At the HSE06 level, Os3CaBa2O12 (space group C2) shows a calculated E_gap of 1.4 eV.
At the r2SCAN level, RhCo (space group P4/mmm) shows an elastic tensor component C11 of 371 GPa, an elastic tensor component C12 of 94.0 GPa, an elastic tensor component C13 of 202 GPa, an elastic tensor component C33 of 283 GPa, an elastic tensor component C44 of 147 GPa and an elastic tensor component C66 of 74.1 GPa.